Compound  Symmetry  Case  Method  Remark  Result  measured
Sr-Ca-Au compound SrCa2Au3  P4/mmm, no. 123  (101) surface, film thickness 3.4 Å  r²SCAN  -  γ_surf 0.84 J/m2  -
TiGe3O8  Pmmm, no. 47  Sb substituting for Ti, 1 out of 4  HSE06  -  computed max. energy gap near EF 2.077 eV; computed electronic gap between occupied and empty levels 1.414 eV; total spin moment ms of the cell 1 μB; maximum atom-resolved spin moment 0.506 μB  -
La5Ga2  C2/c  -  r²SCAN  -  lattice constant a 10.61 Å; unit-cell parameter b 15.29 Å; c 6.829 Å  -
magnesium lead sulfide (Mg2Pb3S5)  C2/m, no. 12  neutral S-on-Pb antisite (site 2 of 2), 40-atom supercell  r²SCAN  -  computed max. energy gap near EF 0.932 eV; computed electronic gap between occupied and empty levels 0.932 eV  -
copper oxide (CuO2)  R-3m, no. 166  2D form, number of layers: 4  r2SCAN+D3(BJ)  -  WF 7.85 eV  -
HfGeN2O  Cc, no. 9  -  r²SCAN  -  E_form -1.48 eV atom⁻¹  -
gallium aluminum sulfide (GaAlS3)  -  2D form  BLYP  -  E_vac − E_CBM 3.52 eV  -
Fe-Rh-Au compound Fe2RhAu  I4/mmm, no. 139  (100) surface, film thickness 5.7 Å  AM05  -  density of states within about 0.2 eV of the Fermi energy 0.832 states/eV per atom; spin polarization around the Fermi energy -57.97 %; maximum atom-resolved spin moment 3.138 μB  -
BaPdCuSb2  P4/nmm  -  PET-MAD-S 1.6 (machine-learned potential)  -  E_form -0.72 eV atom⁻¹  -
silver manganese tin sulfide (Ag2MnSnS4)  I-4, no. 82  -  GW (G₀W₀@r2SCAN)  -  computed max. energy gap near EF 1.370 eV; computed electronic gap between occupied and empty levels 1.370 eV  Ag2MnSnS4 (monoclinic): band gap 2.0 eV
Ti-Ni compound TiNi2  P63/mmc, no. 194  (10-10) surface, film thickness 4.1 Å  r²SCAN  -  computed energy gap 0.00 eV  -
Sr-Cu-Bi compound SrCuBi  P4/nmm, no. 129  Ba substituting for Sr, doped with 25% barium  LDA (VWN)  -  density of states within about 0.4 eV of the Fermi energy 0.152 states/eV per atom  -
platinum gold telluride (Pt2AuTe3)  P-3m1, no. 164  S substituting for Te, 1 out of 18  optPBE-vdW  doubtful: it includes the strain energy of another functional's geometry  substitution energy -0.14 eV  -
rubidium lead telluride (Rb2PbTe2)  Ibam, no. 72  Sn substituting for Pb, 1 out of 6  CAM-B3LYP  -  computed max. energy gap near EF 3.942 eV; computed electronic gap between occupied and empty levels 3.942 eV  -
KNaGe2As2  -  film with its surfaces parallel to the (11-20) planes, ca. 8 Å thick  HSE06  -  computed energy gap 0.96 eV  -
Sc8BiSbTe6  Fmm2, no. 42  -  HSE06  -  computed energy gap 0.00 eV  -